DFT results

MoAl5 [P6_322], Mg_Al defect (site 3 of 3), 1 in 40 / r2SCAN+D3(BJ)-ATM / density of states within about 0.4 eV of the Fermi level: 0.186 states/eV per atom
Sc2FeAl4Si2 [I4/mmm] / DFT (LDA) / density of states within about 0.4 eV of the Fermi level: 0.435 states/eV per atom
ZnCu3O4 [Pm-3m] / LDA+U / density of states within about 0.4 eV of the Fermi level: 0.525 states/eV per atom
Hf4C3S [R-3m] / HSE12s / density of states within about 0.4 eV of the Fermi level: 0.283 states/eV per atom
A15 triniobium germanide [Pm-3n], Rh_Ge defect, 12.5% Rh / HSE12s / density of states within about 0.4 eV of the Fermi level: 0.782 states/eV per atom
Sc4HfN4 [I4/m] / DFT (LDA) / density of states within about 0.4 eV of the Fermi level: 0.327 states/eV per atom
AuInSn [Cm] / TM / density of states within about 0.4 eV of the Fermi level: 0.373 states/eV per atom
Mg3Zn8Sn [P3m1], Zn_Mg× defect (next to 3 Mg, 1 Sn and 12 Zn), 36-atom cell / DFT (r2SCAN) / density of states within about 0.4 eV of the Fermi level: 0.267 states/eV per atom
AuCu2Al3 [P4/mmm] / vdW-DF3-opt2 / density of states within about 0.4 eV of the Fermi level: 0.269 states/eV per atom
La5As4Bi [R-3m] / r2SCAN+SOC / density of states within about 0.4 eV of the Fermi level: 0.166 states/eV per atom
BaLaTi2O6 [P4/mmm], N_i× defect, 30-atom cell / MVS / density of states within about 0.4 eV of the Fermi level: 0.241 states/eV per atom
Pd5AuCu2 [I4/mmm], C_i× defect, 32-atom cell / DFT (r2SCAN) / density of states within about 0.4 eV of the Fermi level: 0.706 states/eV per atom